Task: estimate the DFT-r2SCAN result for Ba3Si2O7 (P21/c).
Answer: calculated band gap 4.68 eV

Q: What does DFT-HSE06 give for tetragonal scheelite BiO4V (I4_1/a)?
A: The calculated band gap is 3.29 eV.

Task: estimate the DFT-HSE06 result for indium rhenium nitride (InRe3N6) (R32).
Answer: calculated band gap 1.14 eV

Task: estimate the DFT-HSE06 result for In4Al2O9 (Cmcm).
Answer: calculated band gap 3.30 eV